Calculated properties

We ran r2SCAN+rVV10 on the reaction RuCp2 → C10H9Ru* + H* (by C-H scission, on the surface's metal atoms; RuCp2 = bis(cyclopentadienyl)ruthenium) at a full inhibitor layer of bis(dimethylamino)dimethylsilane (bound by SiMe2(NMe2)2 → SiC4H12N* + C2H6N*; 1.1 per nm²) on bare TiN(100) slab (1.78 nm² surface unit cell) (remark: not checked against measurements; its electronic state is in doubt) and found that its E_a from the adsorbed state is 1.82 eV.
We ran optB88-vdW//r2SCAN+rVV10 on the reaction GeH4 → GeH3* + H* (opening one of the surface's Si-Si bonds) on H–Si(110) (every top-layer Si singly H-terminated) (1.25 nm² surface unit cell) (remark: r2SCAN+rVV10 missed its lab check on barriers) and found that its E_a from the adsorbed state is 2.50 eV and its apparent barrier (transition state vs. separated reactants) is 2.29 eV.
When the reaction AsH3(g) → AsH2* + H* (dissociative adsorption; AsH2 goes to the Si atom and H to the Ge atom) at the two atoms of one dimer (bare Ge and bare Si) on clean germanium (001) surface with a 2×1 reconstruction (surface cell area 2.56 nm²) is calculated with rev-vdW-DF2//r2SCAN+rVV10 (remark: r2SCAN+rVV10 missed its lab check on barriers), the activation barrier from the adsorbed state is 0.65 eV, the apparent activation energy (TS relative to the separated reactants) is -0.08 eV and the activation energy of the reverse reaction is 1.56 eV.
We ran HSE06-D3(BJ)//r2SCAN+rVV10 on the reaction O-H* + Ru(EtCp)(NC4H4) → O-Ru(EtCp)* + pyrrole (Ru(EtCp)(NC4H4) = (ethylcyclopentadienyl)(pyrrolyl)ruthenium) on β-Si3N4(0001) with 6.0 OH and 6.0 NH per nm² (1.50 nm² cell) (remark: r2SCAN+rVV10 missed its lab check on barriers; the slab has a lower form) and found that its E_a from the adsorbed state is 1.26 eV and its apparent barrier (transition state vs. separated reactants) is 0.15 eV.
We ran HSE06-D3(BJ)//r2SCAN+rVV10 on the reaction GeCl4 → GeCl3* + Cl* on bare Ge(100), with buckled dimers (p(2×2)) (1.28 nm² cell) (remark: r2SCAN+rVV10 missed its lab check on barriers; a lower path may exist) and found that its E_a from the adsorbed state is 0.26 eV and its apparent barrier (transition state vs. separated reactants) is -0.40 eV.
When the reaction O-H* + O-GaMe2* → (O)2GaMe* + CH4 (later ligand exchange; following O-H* + GaMe3 → O-GaMe2* + CH4; the grafted Ga is bonded to one O and one OH of the surface) on hydroxylated bixbyite In2O3(111), with 3.4 bridging OH per nm² (1.78 nm² cell) is calculated with r2SCAN+rVV10 (remark: this method missed its lab check on barriers; a lower path may exist; may be largely strain), the activation energy is 1.50 eV and the E_a,rev (from adsorbed products) is 0.59 eV.
We ran RPBE//r2SCAN+rVV10 on the reaction H(g) + H* → H2(g) (abstraction by a radical) at a surface C atom on H-terminated 4H-SiC(000-1) (surface cell area 0.98 nm²) (remark: r2SCAN+rVV10 missed its lab check on barriers) and found that its activation barrier from the adsorbed state is 0.03 eV, its apparent activation energy (TS relative to the separated reactants) is 0.11 eV, its E_a,rev (from adsorbed products) is 0.42 eV and its maximum uphill energy along the full pathway through desorption, from any state to any later one is 0.11 eV.
When the reaction Hf-O + H2O → Hf-OH + H-O of one molecule with one Hf-O bond in amorphous HfO2 (at one 2.2 Å bond picked as typical, with the attacked Hf bonded to 6 O, and the leaving O to 4 Hf at angles of 99°, 102° and 105° to the bond) is calculated with r2SCAN on r2SCAN+rVV10 geometries (remark: barely checked against measurements; a learned potential made the glass; other bonds change too; probably about 0.2 eV too low, to judge by coupled cluster on molecules; the search is unsure in glasses with a metal; includes the molecule's move from another atom, where it may react more easily; the attacked bond doesn't fully break; a higher saddle may lie on the way), the transition-state energy above the molecule's lowest state beside the bond is 3.02 eV.
When the reaction HfCp(OMe)3 → Hf(C5H5)(OMe)2* + OMe* (with one of the surface's OH pulled off it and onto the Hf; HfCp(OMe)3 = (cyclopentadienyl)trimethoxohafnium) on hydroxylated m-ZrO2(-111) with 4.5 bridging OH/nm² (1.33 nm² surface unit cell) is calculated with r2SCAN+rVV10 (remark: this method missed its lab check on barriers; includes a rearrangement of the surface), the E_a from the adsorbed state is 1.19 eV.
When the reaction O-SiMe3* + H → O-SiMe2* + CH4 (ligand's removal by a hydrogen atom; following O-H* + SiMe3(NMe2) → O-SiMe3* + HNMe2; the grafted Si is bonded to one O of the surface) on hydroxylated α-cristobalite SiO2(101) with 4.9 single silanols per nm² (surface cell area 1.63 nm²) is calculated with RPBE//r2SCAN+rVV10 (remark: not checked against measurements; a lower path may exist), the activation barrier from the adsorbed state is 0.86 eV, the apparent activation energy (TS relative to the separated reactants) is 0.87 eV and the E_a,rev (from adsorbed products) is 1.73 eV.
When the ligand transfer F* + AlCl(CH3)2 → CH3* + AlFCl(CH3), which hands CH3 to a top Hf atom (originally bonded to 6 F) on (100) surface of HfF4 (surface unit cell of 1.52 nm²) is calculated with ωB97M-V//r2SCAN+rVV10 (remark: r2SCAN+rVV10 missed its lab check on barriers; a higher saddle may lie on the way; a lower path may exist; the barrier may be largely the molecule's release from another site), the intrinsic activation energy (relative to the adsorbed reactant) is 1.21 eV, the energy of the transition state relative to the isolated reactants is -0.60 eV, the reverse activation barrier relative to the adsorbed products is 0.96 eV and the effective activation energy E_a,eff (largest uphill climb from any state to a later one, desorption included) is 2.12 eV.
We ran RPBE//r2SCAN+rVV10 on the etch step *CuF + *F → CuF2(g) (the Cu is an adatom, and takes F from the terrace) on (100) surface of copper carrying 8.9 F per nm² on the terrace (surface unit cell of 1.01 nm²) (remark: not checked against measurements; the saddle may be that of another motion) and found that its activation energy is -0.03 eV and its reverse activation barrier relative to the adsorbed products is 0.77 eV.
We ran optB88-vdW//r2SCAN+rVV10 on the reaction MoOCl4 → MoOCl3* + Cl* at a full inhibitor layer of 3-hexyne (bound by hexyne → C6H9* + ½ H2; 3.4 per nm²) on clean tungsten (110) surface (1.48 nm² surface unit cell) (remark: not checked against measurements; its electronic state is in doubt; the adsorbed precursor is ionized, so this holds only at about one per cell) and found that its E_a from the adsorbed state is 1.28 eV.
When the reaction Ga(CH3)3(g) → Ga(CH3)2* + CH3* (dissociative adsorption; Ga(CH3)2 goes to the N rest atom and CH3 to the Ga adatom) at an adatom and the nearest rest atom (bare Ga and bare N) on clean GaN(000-1)-2×2 with Ga adatoms (1.05 nm² cell) is calculated with r2SCAN+rVV10 (remark: this method missed its lab check on barriers), the activation barrier from the adsorbed state is 0.02 eV, the apparent activation energy (TS relative to the separated reactants) is -2.24 eV and the activation energy of the reverse reaction is 1.26 eV.
When the reaction O-H* + MoOF4 → O-MoF4(OH)* on Cu2O(100) with 5.6 bridging OH/nm² (model of native copper oxide) (1.43 nm² surface unit cell) is calculated with optB88-vdW//r2SCAN+rVV10 (remark: r2SCAN+rVV10 missed its lab check on barriers; an electron probably moves on adsorption), the E_a from the adsorbed state is 1.19 eV.
We ran r2SCAN+rVV10 on the etch step CH2F2(g) → CH2F (on 1 Mg and 1 O) + F (on 1 Mg) (CH2F2 breaking its C-F bond) on bare MgO(100) (1.41 nm² cell) (remark: not checked against measurements) and found that its energy barrier from the adsorbed reactants to the transition state is 2.29 eV, its E(TS) − E(separated reactants) is 1.85 eV, its reverse barrier height is 2.51 eV and its overall E_a (max. rise from any state to a later state) is 2.29 eV.
We ran HSE06-D3(BJ)//r2SCAN+rVV10 on the reaction Ru(acac)2(CO)2 → Ru(acac)2(CO)* + CO (Ru(acac)2(CO)2 = bis(acetylacetonato)dicarbonylruthenium) on AlN(0001), with NH2 on three in four of the top Al atoms and NH3 on the rest (1.00 nm² cell) (remark: r2SCAN+rVV10 missed its lab check on barriers; crowded by its periodic images; the polar slab has an unscreened field) and found that its E_a from the adsorbed state is 1.85 eV.
We ran r2SCAN+rVV10 on the reaction O-H* + MoF6 → O-MoF5* + HF on amorphous WO3, OH coverage 4.1 nm⁻² (native WOx model) (1.46 nm² surface unit cell) (remark: this method missed its lab check on barriers; one patch of a glass that a learned potential made) and found that its E_a from the adsorbed state is 0.86 eV and its apparent barrier (transition state vs. separated reactants) is 0.33 eV.
When the reaction C2H3O2* → CH3* + CO2 at a full inhibitor layer of acetic acid (bound by AcOH → C2H3O2* + ½ H2; 7.6 per nm²) on bare Ru(0001) (1.57 nm² cell) is calculated with r2SCAN+rVV10 (remark: this method missed its lab check on layers' densities and losses; other bonds change too), the activation barrier is 3.03 eV and the ΔE_rxn (separated products) is 1.41 eV.
When the ligand transfer F* + SiHCl(CH3)2 → Cl* + SiHF(CH3)2, which hands Cl to a top Al atom (originally bonded to 2 O and 2 F) on fluorinated α-Al2O3(0001), with 10.2 F per nm² (1.37 nm² cell) is calculated with ωB97M-V//r2SCAN+rVV10 (remark: r2SCAN+rVV10 missed its lab check on barriers; the starting site has a lower form), the intrinsic activation energy (relative to the adsorbed reactant) is 0.48 eV, the energy of the transition state relative to the isolated reactants is -0.29 eV, the reverse activation barrier relative to the adsorbed products is 0.60 eV and the effective activation energy E_a,eff (largest uphill climb from any state to a later one, desorption included) is 0.68 eV.
We ran r2SCAN+rVV10 on the ligand transfer F* + Si(CH3)4 → CH3* + SiF(CH3)3, which hands CH3 to a top La atom (originally bonded to 9 F) on (0001) surface of LaF3 (surface unit cell of 1.33 nm²) (remark: this method missed its lab check on barriers) and found that its intrinsic activation energy (relative to the adsorbed reactant) is 2.11 eV and its energy of the transition state relative to the isolated reactants is 1.58 eV.
When the reaction Ru(PhEt)(Et-chd) → Ru(PhEt)* + Et-chd (Ru(PhEt)(Et-chd) = (1-ethyl-1,4-cyclohexadiene)(ethylbenzene)ruthenium) on amorphous TiO2 with 4.1 OH per 100 Å² of surface (1.46 nm² surface unit cell) is calculated with rev-vdW-DF2//r2SCAN+rVV10 (remark: r2SCAN+rVV10 missed its lab check on barriers; a higher saddle may lie on the way; a lower path may exist; crowded by its periodic images; its electronic state is in doubt; may be too low, as electrons probably enter the slab's coarsely sampled conduction band; one patch of a glass that a learned potential made), the E_a from the adsorbed state is 1.28 eV.
We ran rev-vdW-DF2//r2SCAN+rVV10 on the reaction CH3(g) + H* → CH4(g) (abstraction by a radical) at a surface C atom on H-covered diamond(111) (surface cell area 0.88 nm²) (remark: r2SCAN+rVV10 missed its lab check on barriers) and found that its activation barrier from the adsorbed state is 0.23 eV, its apparent activation energy (TS relative to the separated reactants) is 0.11 eV, its E_a,rev (from adsorbed products) is 0.59 eV and its maximum uphill energy along the full pathway through desorption, from any state to any later one is 0.23 eV.